| formula | symmetry | method | remark | heat of formation [eV/atom] | measured |
|---|---|---|---|---|---|
| La<sub>9</sub>Ni<sub>2</sub>Sn<sub>3</sub> | P-3m1, #164 | PBEsol | - | -0.43 | - |
| CaMg2As2O8 | R-3 | SevenNet-0 (machine-learned potential) | - | -2.07 | - |
| Pd<sub>5</sub>Cu<sub>3</sub> | C2/m, #12 | HSE06 | - | -0.09 | - |
| Sc<sub>6</sub>PtS<sub>2</sub> | P-62m, #189 | r²SCAN+SOC | - | -1.13 | - |
| FeGaAl | I4mm, #107 | r²SCAN+rVV10 | - | -0.12 | - |
| Hg<sub>2</sub>PbS<sub>3</sub> | P-3m1, #164 | MACE-MPA-0 (machine-learned potential) | - | -0.14 | - |
| NbRuN | P4/nmm, #129 | BEEF-vdW | - | -0.55 | - |
| La<sub>2</sub>FeRhGe<sub>4</sub> | Amm2, #38 | PBEsol | - | -0.73 | - |
| YGaAl<sub>2</sub>N<sub>4</sub> | C2/m, #12 | SevenNet-0 (machine-learned potential) | - | -0.97 | - |
| In<sub>3</sub>As<sub>2</sub>Sb | P-3m1, #164 | HSE06 | doubtful: it includes the strain energy of another functional's geometry | -0.07 | - |
| RhMn3Ag2 | Pm | GAM | doubtful: it includes the strain energy of another functional's geometry | 0.06 | - |
| CsAlS<sub>2</sub> | R-3m, #166 | MACE-MPA-0 (machine-learned potential) | - | -1.04 | - |
| Y<sub>3</sub>Au<sub>2</sub>Ag<sub>3</sub> | P-62m, #189 | LDA | doubtful: it includes the strain energy of another functional's geometry | -0.57 | - |
| Ba<sub>2</sub>BiVN<sub>4</sub> | P4mm, #99 | SevenNet-l3i5 (machine-learned potential) | - | -0.47 | - |
| Rb<sub>2</sub>BaCd<sub>2</sub>S<sub>4</sub> | C2/m, #12 | HSE06 | - | -1.26 | - |
| Cs3Nb2S11 | C2/c | PET-OMAD-S (machine-learned potential) | - | -0.92 | - |
| MnCu<sub>5</sub>P | P4/mmm, #123 | WC | doubtful: it includes the strain energy of another functional's geometry | 0.11 | - |
| Nb<sub>6</sub>FeBi<sub>2</sub> | P-62m, #189 | MACE-MPA-0 (machine-learned potential) | - | 0.08 | - |
| Ag<sub>5</sub>Co<sub>2</sub>S<sub>4</sub>Br | Imm2, #44 | PET-OMat-S (machine-learned potential) | doubtful: it relaxed to a cell whose proportions differ from the given one's by over 8% | -0.07 | - |
| ScInGaCoO<sub>6</sub> | R3, #146 | PBEsol | - | -1.99 | - |
| YZr2Co3 | P4/mmm | MS2 | doubtful: it includes the strain energy of another functional's geometry | -0.39 | - |
| SrRu<sub>2</sub>Ga<sub>5</sub> | Immm, #71 | PET-OMat-S (machine-learned potential) | - | -0.31 | - |
| Ge2Si5C | P3m1 | HSE06 | doubtful: it includes the strain energy of another functional's geometry | 0.30 | - |
| Mg<sub>5</sub>ZnSTe<sub>5</sub> | P3m1, #156 | r²SCAN+rVV10 | - | -1.02 | - |
| CI<sub>3</sub>F | Pnma, #62 | LDA | doubtful: it includes the strain energy of another functional's geometry | -0.32 | - |
| Li<sub>4</sub>UO<sub>5</sub> | I4/m, #87 | HSE06 | - | -2.65 | formation enthalpy = -2639.4 kJ/mol (298.15 K, solution calorimetry) |
| ordered GaAlTe<sub>2.5</sub>Se<sub>0.5</sub> | P1, #1 | AM05 | doubtful: it includes the strain energy of another functional's geometry | -0.39 | - |
| KTlBiH | P3m1 | RPA@r²SCAN | - | -0.07 | - |
| TaSeS | Pm, #6 | BEEF-vdW | doubtful: it includes the strain energy of another functional's geometry | -0.91 | - |
| PbLa3Te4 | Cmmm | TM | doubtful: it includes the strain energy of another functional's geometry | -1.27 | - |
| CsK<sub>2</sub>Cl<sub>3</sub> | P-3m1, #164 | PBEsol | - | -2.00 | - |
| RbYSe<sub>2</sub> | R-3m, #166 | PBEsol | - | -1.76 | - |